Calculated properties

According to PBEsol, the (10-10) surface plane of ThPtIn (P-62m) (6.5 Å slab) has an average DOS within approximately ±0.2 eV of the Fermi level of 1.235 states/eV per atom.